Zn2GaTe2Cl3 (C2)
functional: r²SCAN+rVV10
net magnetization: 0.00 μ_B/atom